| Compound | Symmetry | System | Theory | Remark | Result |
|---|---|---|---|---|---|
| aqueous oxidation of the Si-As bond of SiH2(OH)-AsH2 (a cluster model of arsenic-doped silicon) by H2SO5 | - | extra explicit H2O: 3, etchant: 1 M and preassociated, oxidation: multistep | LC-ωPBE-D3(BJ)/SMD//B3LYP-D4 | this method missed its lab check; B3LYP-D4 and ωB97M-V disagree, so the saddle may be misplaced | free energy of activation ΔG_act (25 °C, max. rise from reactants or any prior minimum) 99.9 kJ mol⁻¹; log10 of the per-bond transition state theory rate in s⁻¹ at 25 °C with 1 M preformed etchant complex -4.7 |
| Ga dangling bond with N_3 back-bonding and an added O, near the Al₂SiO₅-on-GaN(0001) interface | - | 0.8 Å inside GaN from interface 1, Al₂SiO₅/GaN on the (0001) Ga face | HSE06 | one site in one model; the passivant also bonds to other atoms | total spin moment in charge state 0 1 μB; shortest bond length of the O atom, to Al, charge state 0 1.836 Å; q_IAO(O), charge state 0 -0.53 e; largest Hirshfeld atomic magnetic moment, on O, in charge state 0 0.67 μB |
| H interstitial in amorphous In-Mg-O (In:Mg = 5:1) | - | charge state -1, H forms a hydroxyl on an O with three In neighbours (2.17, 2.43, 2.44 Å), nearest other O 2.09 Å from H | r²SCAN | a learned potential made the glass; this method's wavenumbers just missed their lab check | harmonic ν(O-H) 3651 cm^-1; O–H bond distance 0.969 Å; q_Bader(H) 0.56 e |
| Ta₄N₅ | I4/m | bound O–vacancy pair, with the vacancy on the Ta site,, V_Ta-trapped O, 3 Ta/1 N coordination, host N relaxed away from lattice sites, V_Ta formation counted, O delivered by H₂O with H₂ evolved, pure Ta reference | PBEsol on rescaled r2SCAN geometries | not checked against measurements | heat of solution without zero-point correction 5.40 eV; energy of solution corrected for zero-point vibrations using r2SCAN frequencies 5.18 eV |
| hexagonal lanthanum(III) oxide | - | O self-interstitial, total magnetic moment 1 μB for q = +1 and 0 μB for q = 0 | HISS + one-dimensional multiphonon theory with HSE06 coupling | one charge is never the lowest (negative U); the carrier changes its orbital on the way; the host also self-traps holes; from an extrapolated curve; other routes probably dominate; such values missed their lab check badly, and real capture can be far faster | direct non-radiative multiphonon capture cross-section for holes at 300 K, defect initially in charge state 0 2.5e-18 cm² |
| hafnium dioxide | Pca2₁ | Ti substituting for Hf, charge -1, spin 1/2, about C1 symmetry, nucleus: O with 1 Ti at 2.12 Å and 3 Hf at 2.12 to 2.22 Å, 2.12 Å from the atom with the most spin | HSE06 | the electron may be partly the host's own | ¹⁷O Fermi contact term 2.52 MHz; ¹⁷O dipolar hyperfine coupling T (A∥ = a_iso + 2T) -1.44 MHz; ¹⁷O NQCC -1.26 MHz; quadrupolar asymmetry parameter ηQ 0.42; N↑ − N↓ in the atom's Voronoi cell 0.011 electrons; p contribution to the site's PAW-sphere spin magnetisation -0.001 electrons |
| non-crystalline Ga₂O₃ | - | Ga atom (with a share of the trapped electrons; neighbours O at 1.83, 1.92 and 1.96 Å; nearest metal Ga at 2.51 Å; 1.61 Å from the defect) at an O vacancy (charge 0; the missing O was bonded to 3 Ga; nearest metals Ga at 1.6 Å, Ga at 1.6 Å, Ga at 2.7 Å, Ga at 3.1 Å and Ga at 3.6 Å) | r²SCAN | a learned potential made the glass | Δns in the atomic sphere relative to the same atom without the defect 0.09 |
| substitutional chlorine impurity (Cl_O) in amorphous In-Ga-Zn-O of composition In:Ga:Zn = 1:2:1 | - | O site originally coordinated by Zn (1.99 Å), two In (2.16 and 2.23 Å) and Ga (2.18 Å) | HISS | a learned potential made the glass; not checked against measurements; one site in one model; may include the glass's own relaxation | Fermi level, counted upwards from the conduction band minimum, at which the ion takes two electrons and parts into a neutral O vacancy and a distant ion (charge +1) -0.43 eV |
| the first transition state in the aqueous cleavage of the Si-O bond of Si(NH2)(OH)2-OSiH3 (a cluster model of silicon oxynitride) by H2F3⁻ | - | 3 further explicit waters, etchant at 1 mol/L, associative path; at this point: Si-F forms | B3LYP-D4/C-PCM | - | r(Si–O_leaving) 1.620 Å; magnitude of the unstable-mode frequency 111 cm^-1; forming Si–F bond distance 2.479 Å; bond angle between the attacking and departing groups 78 deg |
| unsupported (112) nanosheet comprising 8 cationic layers of t-Hf₀.₅Zr₀.₅O₂ (P42/nmc) | - | indexed with a = 3.6 Å, b = 3.6 Å, c = 5.2 Å, alternating Hf/Zr layers, coverage of 2 H₂O per 37 Å² surface cell on each side | one-shot HSE06 on r2SCAN+rVV10 orbitals and geometries | not checked against measurements; it may have no barrier to the lower form; sensitive to the arrangement of H; only metastable; the k-mesh can miss a band edge | electron affinity from the bulk band edge for the surface with the higher vacuum level 1.62 eV; electron affinity χ of the lower-E_vac face, referenced to the bulk conduction band minimum 1.16 eV |
| low-cristobalite SiO₂(101) (single-silanol coverage: 4.9 nm⁻²) | - | band of the bend of OH bonded to Al and Si (one mode per cell) at the reacting site after the step O-SiMe3* + Al2Me6 → O-Al2Me5* + SiMe4 (earlier: SiMe3(NMe2) binds at O-H and loses NMe2 as HNMe2), lateral cell size 1.6 nm² | r2SCAN+rVV10 | such values missed their lab check in r2SCAN+rVV10; the product may have lower forms | ν̃_harm 1074 cm^-1 |
| 4H-carborundum | - | Mo in an interstitial position, 4H polytype, charge +3, spin 3/2, about C3v symmetry, nucleus: C with 4 Si at 1.88 to 2.06 Å and 1 Mo at 2.11 Å, 2.11 Å from the atom with the most spin, mean of 3 alike | DD-PBE0 on HSE06 geometries | the ground state is unsure | isotropic HFCC for ¹³C 1.10 MHz; axial component b of the carbon-13 hyperfine tensor (A∥ = a + 2b) -3.12 MHz; N↑ − N↓ in the atom's Voronoi cell 0.220 electrons |
| β-Si₃N₄(0001) terminated with 6.0 NH₂ and 6.0 NH groups per nm² | - | reaction N-SiH2(NHtBu)* + N → N-SiH(NHtBu)* + NH (hydrogen abstraction by a radical; following N-H* + SiH2(NHtBu)2 → N-SiH2(NHtBu)* + tBuNH2; the grafted Si is bonded to one NH of the surface), periodic cell with a 1.50 nm² cross section | HSE06-D3(BJ)//r2SCAN+rVV10 | not checked against measurements | energy of reaction ΔEr (reactants and products both separated) 0.30 eV; ΔE_rxn (separated reactants → separated products, best site found) 0.22 eV; energy of reaction with all products still adsorbed, relative to the isolated reactants 0.05 eV; energy of desorption of the volatile reaction product 0.24 eV |
| Ru_Cu at the Al-terminated θ-CuAl₂(001)/O-terminated α-quartz SiO₂(0001) coincidence interface | - | solute substitution for Cu at a distance of 2.3 Å from the interface plane, one solute per 1.08 nm², 3:5 surface-cell coincidence, 15° rotation, strain on SiO₂ 3.5% and -0.4% | r²SCAN | not checked against measurements; an idealized interface, with no sites tried inside the SiO2; the partner has distorted | segregation energy E_seg (zero: solute substituting in bulk CuAl₂, negative: bound) 0.13 eV |
| the aqueous cleavage of the Y-O bond of YCl2(H2O)-OY(OH)2(H2O) (a cluster model of Y2O3) by HF2⁻ | - | 3 further explicit waters, etchant at 1 mol/L, a path on which the metal first binds the new group | ωB97M-V/C-PCM//B3LYP-D4 | this method missed its lab check; the metal has fewer neighbors than in many solids, so may react far more easily than its film; the metal may hold too few waters; ωB97M-V's barriers on metals are below measured ones; forms with a further bridge, which can be much lower, were left out | per-bond log10 TST rate (rate in s⁻¹) for 1 M etchant at T = 25 °C 1.8 |
| free sheet of graphene | - | one impact of a neutral 15 eV Ar atom, incident along the normal, on a line that passes 1.10 Å from C at the top and 1.11 Å from C at the top, slab at 0 K, depths below the host's highest atom, negative above it | r2SCAN molecular dynamics | one trajectory, not a mean | projectile kinetic energy Ek at time 86.9 fs 1.37 eV |
| gas-phase dissociative ionization e⁻ + Co(CO)2(NO)(NMe3) → Co(CO)2(NMe3) + NO⁺ + 2 e⁻ | - | - | ωB97M-V//ωB97X-D3(BJ) | not checked against measurements; far from the other functionals; spin-contaminated | thermochemical threshold at 0 K 11.18 eV |
| Mg3CdTe4 | P-43m | Y on Cd's site, an ordered alloy | DD-RSH-CAM | - | closest yttrium–tellurium distance, charge state 0 2.93 Å; magnitude of the Y displacement from its lattice site for defect charge 0 0.46 Å |
| reaction Al(iPr-amd)(CH3)* → Al(CH3)* + iPr-amd* on Al/Cu-terminated θ-CuAl2(101) | - | iPr-amd: N,N'-diisopropylacetamidinate | harmonic transition-state theory on RPBE//rev-vdW-DF2 | the surface itself rearranges | log10(kf/s⁻¹) at 200 °C -3.5; log10(kf/s⁻¹) at 300 °C -0.8; log10(kf/s⁻¹) at 400 °C 1.1; log10 of the reverse rate coefficient in s⁻¹ per surface site at 300 °C, for unit coverages of the reacting species 0.5 |
| intermediate of the gas-phase silylation Rh(acac)(cod) + SiH2Cl2 → Rh(SiHCl2)(cod) + Hacac | - | singlet, whose only reacting bonds are the old Rh-O and the new Rh-Si; Hacac: acetylacetone (enol), acac: acetylacetonate, cod: 1,5-cyclooctadiene | ωB97M-V//ωB97X-D3(BJ) | not checked against measurements | enthalpy relative to the separated reactants at 298 K -25.4 kJ mol⁻¹ |
| cyclo[CH₂CH₂CH₂CH₂CH]* → cyclo[CH₂CH₂CH₂CHCH]* + H* on the Si/Ti-terminated C54-TiSi₂(131) surface (axes a < b < c) | - | - | r2SCAN+rVV10//rev-vdW-DF2 | not checked against measurements | reaction energy at infinite separation of the adsorbed species 0.30 eV |
| a-In-Zn-O (cation ratio In:Zn = 1:2) | - | O atom (bonded to 1 In and 3 Zn; 3.24 Å from the defect) at interstitial H (charge -1; as a hydroxyl; nearest metals In at 2.5 Å, In at 2.6 Å, In at 2.8 Å, In at 2.9 Å and In at 3.3 Å) | LAK on r2SCAN geometries | such values missed their lab check; a learned potential made the glass; metals trap two of the electrons, and in HSE06 such forms are almost never as stable as charge +1; includes a lasting rearrangement of the glass | oxygen-17 quadrupolar coupling C_Q -2.79 MHz |
| polar orthorhombic (Pca21) HfO₂ with Ca on 3.12% of the cation sites and W on 3.12% of the cation sites | - | mechanically free, single SQS configuration Hf₃₀CaWO₆₄, uniform polarization flip, spacer layers turn polar and polar layers turn into spacers | r²SCAN | the same calculation in r2SCAN+rVV10 missed its lab check; another path to the same state is lower; real films switch at far lower fields | Ec,int from the path's maximum slope, forward direction 18.2 MV/cm; theoretical intrinsic coercivity from the steepest slope of the polarization-reversal path, backward 13.3 MV/cm |
| shorted capacitor of tetragonal (P42/nmc) HfO2 (100) between RuAl(110) electrodes | - | 8 cation planes thick, clamped to the polar phase's lattice, pseudocubic indices, fourfold axis in the plane along the polar phase's long axis, CsCl-type RuAl strained to fit the film, abrupt single-domain model | r2SCAN+rVV10 | not checked against measurements | lower principal value of the electrode's lattice-mismatch strain when fitted to the film (positive if stretched) 1.1 %; algebraically larger principal strain of the electrode made commensurate with the film (compression negative) 3.0 % |